Calculations on famatinite Cu₃SbS₄ with DFT (PBEsol) yield a density of states within about 0.2 eV of the Fermi level of 0.268 states/eV per atom.
Calculations on N2 Sr2 Zn1 (space group C2/m, #12) with optB88-vdW yield a formation energy of -0.90 eV/atom.
Calculations on Au3 C6 K2 Na1 (space group C2/m, #12) with EV93 yield an electron effective mass of 0.41 m_e.
Calculations on wurtzite cadmium(II) sulfide (space group P6₃mc, #186) (-1.5% uniaxial strain along [1-100]) with r2SCAN meta-GGA yield a mean transverse strain of 0.551 %.
With HSE12s, we obtain for Ni5 Ta1 (space group Cmmm, #65) a calculated band gap of 0.00 eV.
Calculations on Ru3 W1 (space group Pm3̄m, #221) with AM05 yield a volume of 13.8 Å³/atom.
Calculations on Cd3 S7 Zn4 (space group R3m, #160) with PET-OMat-S (machine-learned potential) yield an elastic constant C44 of 21.06 GPa, a Poisson's ratio (Hill average) of 0.320, a longitudinal speed of sound in a polycrystal of 4.637 km/s, a transverse speed of sound in a polycrystal of 2.385 km/s and an elastic Debye temperature of 281.0 K.
With r2SCAN meta-GGA, we obtain for Y3InN (space group Pm-3m) a highest zone-centre vibration of the computed cell of 406.7 cm⁻¹, a Poisson's ratio (Hill average) of 0.198, a longitudinal speed of sound in a polycrystal of 5.605 km/s, a transverse speed of sound in a polycrystal of 3.441 km/s and an elastic Debye temperature of 402.0 K.